First-principles data

[PBEsol] intragranular diffusion of O in bulk Ru (remark: the same calculation in r2SCAN missed its lab check): energy of the substitutional O above the most stable state of O there = 0.32 eV, energy of the interstitial O above the most stable state of O there = 0.00 eV
[PBEsol] O solute diffusion along the fcc-Au Σ7 (321)/[-111] symmetric tilt GB (remark: the same calculation in r2SCAN missed its lab check): energy of the substitutional O above the most stable state of O there = 0.14 eV, energy of the interstitial O above the most stable state of O there = 0.00 eV